Calculated properties

PBEsol on HSE06 geometries predicts that the (Ge_{Si}–Be_{Si}) defect complex in 4H-SiC (space group P63mc, #186) (4H polytype, charge -1, spin 1/2, on the hexagonal site of Si and the hexagonal site of Si, about C1 symmetry, nucleus: Si with 4 C at 1.86 to 1.90 Å, 1.86 Å from the atom with the most spin) (remark: the isotropic part lacks core polarization) has an isotropic hyperfine interaction with the ²⁹Si nucleus of 17.8 MHz and an anisotropic part b of the silicon-29 hyperfine interaction (where A∥ = a + 2b) of -1.25 MHz.